Simulation summary

chlorine substituting for oxygen in amorphous indium gallium zinc oxide (In:Ga:Zn = 10:1:1), O site, first coordination shell in the undefected structure: 3 In at 2.01, 2.12, 2.14 Å; HSE06 hybrid DFT (remark: a learned potential made the glass; not checked against measurements; one site in one model; includes a lasting rearrangement of the glass); Fermi level, counted upwards from the conduction band minimum, at which the ion takes two electrons and parts into a neutral O vacancy and a distant ion (charge +1): 0.52 eV
Mo(CO)6 on the bare In0.5Ga0.5As(110) surface, undissociated, 0.69 molecules/nm²; r2SCAN+rVV10 (remark: the alloy is an ordered stand-in); slab deformation energy: 0.00 eV; adsorbate distortion energy: 0.01 eV; interaction energy of adsorbate and substrate frozen in their adsorbed geometries: -0.59 eV; dispersion component of the adsorption energy from the nonlocal correlation functional: -0.37 eV